Formula; Space group; Method; Formation energy [eV/atom]
TaTl₅Se₆; C2/m, monoclinic; r2SCAN+rVV10; -0.54
Pu₇AsCl₁₂; R3̄, rhombohedral; r2SCAN+U; -2.17
GaCo₄La; P6/mmm, hexagonal; r2SCAN meta-GGA; -0.13
CuScSnSe3; P21/m; r2SCAN meta-GGA; -0.97
PdV₆Ge; Pm3̄, cubic; r2SCAN meta-GGA; -0.24
Ga₂InCo; Cmcm, orthorhombic; r2SCAN meta-GGA; -0.06
TaZr₂Si₂; P4/mbm, tetragonal; r2SCAN meta-GGA; -0.88
La2PdCu5; Cmcm; r2SCAN meta-GGA; -0.27
PuH₂P₂O₆; P3̄m1, trigonal; r2SCAN+rVV10; -2.22
Pd₄Ti₂HfAs₄; Pm, monoclinic; r2SCAN meta-GGA; -0.77
KScSe₂O₈; C2/m, monoclinic; r2SCAN meta-GGA; -1.65
(NO2)BF4; P21/c; r2SCAN+rVV10; -1.89
LiAt; P6₃mc, hexagonal; r2SCAN+rVV10; -1.14
SnIn₃La₂; Pmm2, orthorhombic; r2SCAN meta-GGA; -0.66
Na2CuSi4O10; P-1; r2SCAN meta-GGA; -2.59
Ni₂ZnO₄; I4₁/a, tetragonal; r2SCAN+U; -1.22
C₇H₁₀N₂O; Pca2₁, orthorhombic; r2SCAN+rVV10; -0.18
AlSbO₄; Cmmm, orthorhombic; r2SCAN meta-GGA; -2.31
Rb₆H₄Se; Cmcm, orthorhombic; r2SCAN+rVV10; -0.52
C₁₅H₁₅AsMoO₃Si; P1̄, triclinic; r2SCAN+rVV10; -0.17
IrMg₃Sr; P4/nmm, tetragonal; r2SCAN meta-GGA; -0.25
PtCaGe₂; Cmcm, orthorhombic; r2SCAN meta-GGA; -0.79
Sn₄AlLa₂Li₃; P4̄m2, tetragonal; r2SCAN meta-GGA; -0.65
KLi2Bi3S6; C2/m; r2SCAN meta-GGA; -0.85